We ran DFT-r2SCAN on Ba₃FeWN₅ [Pmma] and found that its formation energy is -0.79 eV per atom.
When P₂O₅ [Pnma] is calculated with r²SCAN+rVV10, the formation energy is -2.13 eV per atom. In the lab, P4O10 (hexagonal (H form), R3c) shows a formation enthalpy of -713.2 kcal/mol (298 K).
We ran DFT-r2SCAN on PtSi₂O₆ [C2/c] and found that its formation energy is -2.09 eV per atom.
We ran DFT-r2SCAN on NdRu₂O₅ [Pnma] and found that its formation energy is -1.92 eV per atom.
We ran DFT-r2SCAN on Mn₄Ge [C2/m] and found that its formation energy is 0.01 eV per atom.
We ran DFT-HSE06 on NiBO₂ [I-42d] and found that its formation energy is -1.67 eV per atom.
When Ni2Pd2H [P4/mmm] is calculated with DFT-PBEsol, the formation energy is 0.01 eV per atom.
We ran r²SCAN+rVV10 on Mg₂TiO₃(SeO₃) [R-3] (no spin) and found that its formation energy is -2.54 eV per atom.
We ran DFT-r2SCAN on MgNiAl₅ [Pmma] and found that its formation energy is -0.23 eV per atom.
When Lu₃Fe₂AlSi₂ [Cmcm] is calculated with DFT-r2SCAN, the formation energy is -0.49 eV per atom.
When Rh₆BeAl₅ [P4/mmm] is calculated with DFT-r2SCAN, the formation energy is -1.10 eV per atom.
When InWO [P-3] is calculated with DFT-r2SCAN, the formation energy is -0.88 eV per atom.